Computed values

With RPBE//rev-vdW-DF2, we obtain for the TaN(10-11) surface reaction TaF3* → TaF2* + F* (ε phase, N-terminated slab) a barrier height from the adsorbed reactant to the transition state of 0.34 eV and a transition-state energy relative to the gas-phase reactant of -3.38 eV.
With HSE06 ΔSCF on r²SCAN+rVV10 geometries, we obtain for a Cl atom (bonded to Ta; Cl-Ta 2.35 Å) of intact adsorbed TaCl5 on amorphous InGaZnO4 with 6.9 OH per nm² (coverage 0.86 per nm²) (remark: its lab check passed, but had no case like this; one small patch, and a learned potential made the glass; the surface is metastable, as it has a lower form; at best metastable, as a reacted form is lower; a bond of the surface opens) a Cl 2p3/2 core-level binding energy (CLBE, from the surface's pre-adsorption vacuum level, aligned to one measured peak) of 203.05 eV.